compound  space group  theory  result
Tl5HF4  C2/m  GGA-PBEsol  direction-averaged hole mass mh (harmonic mean) 0.366 m_e
Li3CuCl6  R3  HSE  direction-averaged hole mass mh (harmonic mean) 1.112 m_e; max. atomic spin moment ms 0.803 Bohr magnetons